First-principles data

compound & symmetry & functional & remark & density of electronic states g(E) within roughly 0.2 eV on either side of the Fermi level [states/eV per atom] \\
\hline
Ta$_3$Nb$_3$Pt$_2$ & No. 155 & DFT-PBEsol & doubtful: the average over energy may be far from the value at the Fermi level itself, and can even change the other way & 1.177 \\